{"compound": "Sr2Cs2PAs", "space_group": "P4mm", "system": "neutral V_Sr, 24-atom host supercell, chemical potentials taken from the elemental phases", "method": "PET-OMat-S (machine-learned potential)", "energy of formation [eV]": 3.6}
{"compound": "Cr7W", "space_group": "R-3m", "system": "neutral H_i, 32 atoms per supercell", "method": "r2SCAN", "remark": "doubtful", "maximum host-atom displacement [Å]": 0.077}
{"compound": "Pb5S4Se", "space_group": "I4/m", "method": "HSE06", "computed energy band gap [eV]": 0.9}
{"compound": "Zn2SrF6", "space_group": "C2/m", "system": "(010) surface plane, 8.0 Å thick layer", "method": "r2SCAN", "valence band maximum below the vacuum level [eV]": 7.7}
{"compound": "ZnCdS2", "space_group": "I-4m2", "system": "Al_Zn, 1/8 substitution", "method": "HSE06", "remark": "doubtful: it includes the strain energy of another functional's geometry", "substitutional energy [eV]": 0.9}
{"compound": "Al10Cu2MoW3", "space_group": "P4/mmm", "system": "Zn_Al (next to 6 Al, 2 Cu, 1 Mo and 3 W), 1/20 substitution", "method": "r2SCAN", "substitutional energy [eV]": 0.7}
{"compound": "TiO", "space_group": "P-62m", "system": "Sr substituting for Ti (6-fold site), 1 in 18", "method": "HSE06", "electronic density of states near the Fermi level (within about 0.4 eV) [states/eV per atom]": 0.146}
{"compound": "SnSb3", "space_group": "Pmm2", "method": "AM05", "remark": "doubtful: the cell may not be fully relaxed", "electronic density of states near the Fermi level (within about 0.4 eV) [states/eV per atom]": 0.488}